With PBE0-D3(BJ)//ωB97X-D3(BJ), we obtain for the gas-phase dissociative ionization e⁻ + SeMe(CF3) → Se(CF3)⁺ + CH3 + 2 e⁻ (remark: not checked against measurements) a thermodynamic threshold energy at 0 K of 12.67 eV.

Calculations on the gas-phase DI process e⁻ + Pt(C$_{2}$H$_{4}$)(CO)$_{3}$ → 2e⁻ + Pt(CO)$_{3}$⁺ + C$_{2}$H$_{4}$ with ωB97M-V//ωB97X-D3(BJ) (remark: not checked against measurements) yield a thermodynamic threshold energy at 0 K of 8.74 eV.